crystal & space group & case & functional & molecular-field Néel point from a linear-response calculation [K] \\
\hline
potassium cobalt oxide (KCoO₂) & I-42d, tetragonal & transition: Néel & r2SCAN linear response, mean field & 1260 \\